First-principles data

## tetragonal AgYF4 [P4/mmm], (101) face
r2SCAN results
surface energy: 0.4 J/m2

## tetragonal ordered CaCd0.5Zn0.5S2 [I-42m], (111) face
r2SCAN results
surface energy: 0.5 J/m2

## Y4Pd3Ga16 [P4/mmm]
PBEsol results
net moment: 0.0 μB/atom

## monoclinic Al2Ca3P4 [C2/c]
a model fitted to full electron-phonon transport (PBEsol, on bands fitted to HSE06's) results
best power factor with holes, as a mean over directions, by a model fitted to full matrix elements: 4.2 μW/(cm K²)
best power factor with electrons, as a mean over directions, by a model fitted to full matrix elements: 4.3 μW/(cm K²)

## Ag2Ga2Se3S [C2], (11-1) surface
r2SCAN results
surface energy: 0.4 J/m2

## monoclinic Ni5La2B4 [C2/m]
r2SCAN results
bulk modulus: 147 GPa

## trigonal Ag2CaTe2 [P-3m1]
r2SCAN results
energy of formation: -0.8 eV/atom

## orthorhombic Be2PN3 [Cmc21]
strained cells' stresses (r2SCAN) results
longitudinal modulus, as AMSET was given it: 491 GPa

## FeCo5 [Cmmm]
r2SCAN results
ratio of the second-greatest to the greatest of the three principal plasma energies: 0.99
share of sunlight that a flat surface absorbs: 31 %
transmittance of daylight through a film 10 nm thick: 20 %
plasmonic quality −ε1/ε2 at 633 nm: 0.34
reflectance at 633 nm: 63 %
contrast of the reflectance between polarisations at 633 nm: 2 points

## monoclinic Fe2O5Te [P21/c], (111) face
r2SCAN+U results
surface energy: 0.7 J/m2

## triclinic ZrCaGeO5 [P-1]
r2SCAN results
energy of formation: -3.0 eV/atom

## tetragonal Rh3Ti2 [I4/mmm]
r2SCAN with the coupling to phonons results
Sommerfeld coefficient γ in r2SCAN, with any correction for spin-orbit coupling: 15.21 mJ/(mol K²)

## tetragonal CdLiRbTe2 [I-4m2]
r2SCAN+rVV10 results
energy of formation: -1.0 eV/atom

## hexagonal HgAg3 [P63/mmc]
r2SCAN results
density: 11.90 g/cm³
energy above competing phases: 11 meV/atom
cohesive energy: 2.25 eV/atom
states at Fermi level: 0.24 per eV per atom
experiment: HgAg3 (luanheite): density = 12.57 g/cm³ (from X-ray cell)

## CaFe2O4-type In2SrO4
r2SCAN results
bulk modulus: 147 GPa

## triclinic V5Mg8O16 [P-1]
r2SCAN+U results
shear modulus: 97 GPa
Young's modulus: 238 GPa

## triclinic VZn2BiO6 [P-1], temperature: 900, bands: hse06, doping: 19
Boltzmann transport at a constant relaxation time (r2SCAN's bands fitted to HSE06's, with spin-orbit coupling) results
Seebeck coefficient with 10¹⁹ holes per cm³ at 900 K from the bands alone: 572 μV/K
conductivity mass with 10¹⁹ holes per cm³ at 900 K: 3.94 mₑ
complexity factor with 10¹⁹ holes per cm³ at 900 K: 0.6
peak power factor with holes at 900 K for 10 fs: 20.7 μW/(cm K²)
peak power factor with holes at 900 K for 10 fs along the best axis: 27.0 μW/(cm K²)
ratio of the best axis's peak power factor with holes at 900 K to the worst axis's at that doping: 2.3

## rhombohedral Ga3PbO6 [R-3]
r2SCAN results
density: 7.16 g/cm³
energy above competing phases: 312 meV/atom
cohesive energy: 4.37 eV/atom

## CuAlTeSe [Cc]
r2SCAN+rVV10 results
energy of formation: -0.6 eV/atom

## orthorhombic PtSmGe2 [Immm]
r2SCAN results
volume: 20 Å³/atom

## rock-salt KBr [Fm-3m]
DD-RSH-CAM with spin-orbit coupling results
calculated excess of the least direct gap over the band gap by DD-RSH-CAM: 0.00 eV

## W7Cr [R-3m]
the bands' velocities (r2SCAN, with PBEsol's spin-orbit correction) results
plasma energy in r2SCAN, with any correction for spin-orbit coupling: 5.83 eV

## orthorhombic AlLuO3 [Pnma]
r2SCAN results
lattice thermal conductivity in its best direction at 300 K by the Boltzmann equation in r2SCAN: 11.58 W/(m K)

## palmierite-type K2SrS2O8
HISS results
calculated band gap by HISS: 9.00 eV
calculated excess of the least direct gap over the band gap by HISS: 0.00 eV

## Sc3Sb2Te [I4/mmm], (110) surface
r2SCAN results
work function: 3.7 eV

## orthorhombic GaCuTeS [I212121], temperature: 300
Boltzmann equation in r2SCAN+rVV10 results
mean lattice thermal conductivity at 300 K by the Boltzmann equation in r2SCAN: 5.92 W/(m K)
lattice thermal conductivity in its worst direction at 300 K by the Boltzmann equation in r2SCAN: 5.46 W/(m K)
ratio of the best direction's lattice thermal conductivity to the worst's at 300 K by the Boltzmann equation in r2SCAN: 1.20
mean width of the phonons, as a share of their frequency, at 300 K by the Boltzmann equation in r2SCAN: 2.40 %
share of the lattice thermal conductivity that is tunnelling between modes at 300 K by the Boltzmann equation in r2SCAN: 2.00 %

## spinel MgRh2O4 [Fd-3m]
r2SCANh results
calculated least direct gap: 2.64 eV
density: 6.32 g/cm³
energy above competing phases: -32 meV/atom

## Rb2Te3 [Pnma], temperature: 600, bands: hse06, doping: 19
Boltzmann transport at a constant relaxation time (r2SCAN's bands fitted to HSE06's, with spin-orbit coupling) results
Seebeck coefficient with 10¹⁹ electrons per cm³ at 600 K from the bands alone: -446 μV/K
conductivity mass with 10¹⁹ electrons per cm³ at 600 K: 0.50 mₑ
complexity factor with 10¹⁹ electrons per cm³ at 600 K: 5.8
peak power factor with electrons at 600 K for 10 fs: 42.0 μW/(cm K²)
peak power factor with electrons at 600 K for 10 fs along the best axis: 102.8 μW/(cm K²)
ratio of the best axis's peak power factor with electrons at 600 K to the worst axis's at that doping: 323.2

## Na2Sr2Ag15 [R-3m], (10-11) surface
PBEsol results
surface energy: 0.8 J/m2

## orthorhombic CoFeHo [Imma]
r2SCAN results
width of the hyperbolic range of photon energy: 0.00 eV
chroma C*: 3
lightness L*: 80
redness a*: 2
yellowness b*: 3
least plasma energy over polarisations: 3.41 eV

## orthorhombic NaGe3P3 [Pmc21], temperature: 300
Boltzmann equation in the hybrid HSE06 results
mean lattice thermal conductivity at 300 K by the Boltzmann equation in HSE06: 3.78 W/(m K)
lattice thermal conductivity in its worst direction at 300 K by the Boltzmann equation in HSE06: 0.69 W/(m K)
ratio of the best direction's lattice thermal conductivity to the worst's at 300 K by the Boltzmann equation in HSE06: 12.69
mean width of the phonons, as a share of their frequency, at 300 K by the Boltzmann equation in HSE06: 1.26 %
share of the lattice thermal conductivity that is tunnelling between modes at 300 K by the Boltzmann equation in HSE06: 2.58 %

## monoclinic W2Ba2N5 [C2/m]
HSE06 results
energy of formation: -0.7 eV/atom